DFT results

With r²SCAN, we obtain for Mg substituting for Zn in SrCa2Zn2 (space group P4/mbm) (1 in 12) a substitution energy of 0.54 eV.
Calculations on Zn$_{\mathrm{Ag}}$ in monoclinic Au$_6$AgSn$_5$ (space group Pm, no. 6) (site fraction 1/4) with SOGGA (remark: doubtful: it includes the strain energy of another functional's geometry) yield a substitution energy of -0.48 eV.